Simulation summary

Si₂=N• dangling bond with added H near the polar-face Si3N4/Al0.25Ga0.75N interface, 5.3 Å on the a-Si3N4 side of interface 1, Al0.25Ga0.75N(0001) metal face
functional: hybrid DFT (HSE06)
remark: one site in one model; a lower structure may be missing; the defect moves or rebonds away from this site; not checked against measurements
H binding energy, EF at the bottom of the Al0.25Ga0.75N conduction band, reference interstitial H 5.7 Å into amorphous Si3N4, positive when bound: -0.38 eV